Simulation summary

| Formula | Symmetry | System | Method | Tensile surface stress τ averaged over in-plane directions [N/m] |
|---|---|---|---|---|
| W3O7(PO4) | #19 | (001) surface plane, top layer O, then P, O, O, O, W, O, O, WO, O, O, O, W, O, O, W, O, O, O, WO, O, O, W, O, O, O, P, O, O, P, O, O, O, W, O, O, WO, O, O and WO | r2SCAN meta-GGA | 1.8 |
| (11-1)-oriented LuWO4 surface | #13 | top layer O, then 2 O | r²SCAN+U | 3.3 |
| (011)-oriented HfNb2C2 surface | #71 | top layer Nb, then C | r2SCAN meta-GGA | 2.5 |
| (100)-oriented BaLa2NiO5 surface | #71 | top layer BaLa2NiO5, then BaLa2NiO5 | r²SCAN+U | 0.0 |
| YHfAu4 | P4/mmm | (110) surface, ending in YHfAu4 over YHfAu4 | r2SCAN meta-GGA | 2.6 |
| (10-13)-oriented Hf2Ti3N4 surface | #164 | top layer Ti, then HfN2, Ti and HfN2 | r2SCAN meta-GGA | 3.2 |
| Pr3TiSb5 | P63/mcm | (10-11) surface, ending in half a plane of PrSb over Sb | r²SCAN+rVV10 | 0.7 |
| (10-14)-oriented trigonal Ti2C surface | #166 | top layer Ti2C, then Ti2C | r2SCAN meta-GGA | 1.7 |
| (10-10)-oriented Co2AlSi2 surface | #164 | top layer a half-occupied layer of Al, then CoSi | r2SCAN meta-GGA | 2.2 |
| (010)-oriented CsCuUSe3 surface | #63 | top layer Cs, then 2 Se | r²SCAN+rVV10 | -0.2 |
| (111)-oriented gamma′-Ni4N surface | - | top layer a half-occupied layer of N, then 4 Ni | r2SCAN meta-GGA | 1.5 |
| (10-17)-oriented As2Se2S surface | #166 | top layer Se, then As | r²SCAN+rVV10 | 0.1 |
| Gd3ScO | Pm-3m | (111) surface, ending in half a plane of O over Gd3Sc | r2SCAN meta-GGA | -1.0 |
| (010)-oriented Ca2YIrO6 surface | #14 | top layer O, then O and Ca | r2SCAN meta-GGA | 0.2 |
| (100)-oriented FeB2 surface | #62 | top layer 2 B, then Fe | r2SCAN meta-GGA | 0.2 |
| (100)-oriented Y5Ir2O12 surface | #12 | top layer 2 Y, then 2 O | r2SCAN meta-GGA | -0.7 |